DFT-r2SCAN gives ZrNbMo₂ (space group P4/mmm) a ΔHf of -0.01 eV per atom.

DFT-r2SCAN gives SrMg₃Pd (space group Pm3̄m) a ΔHf of -0.30 eV per atom.

r²SCAN+U gives CsNpGeI6 (space group C2) a ΔHf of -1.14 eV per atom.

r²SCAN+rVV10 predicts that RbKPtSe₂ (space group Imm2) has a ΔHf of -1.05 eV per atom.

r²SCAN+rVV10 gives C₅H₇FO₄ (space group P2₁/c) a ΔHf of -0.65 eV per atom.

DFT-r2SCAN predicts that MgMn4Sn6 (space group I-42m) has a ΔHf of 0.07 eV per atom.

DFT-r2SCAN predicts that Y₂Zn₇Al (space group P4̄m2) has a ΔHf of -0.39 eV per atom.

r²SCAN+rVV10 predicts that Ba6Ge2ON (space group P21/c) has a ΔHf of -1.11 eV per atom.

DFT-r2SCAN predicts that Mg3IrPt2 (space group Cmmm) has a ΔHf of -0.72 eV per atom.

DFT-r2SCAN gives CaTi(PO₄)₂ (space group C2/c) a ΔHf of -2.92 eV per atom.

DFT-r2SCAN predicts that Ca₂Au₃Zn₄Ga (space group P4̄m2) has a ΔHf of -0.50 eV per atom.

r²SCAN+rVV10 predicts that C₁₀H₂₄AlNO (space group P1̄) has a ΔHf of -0.20 eV per atom.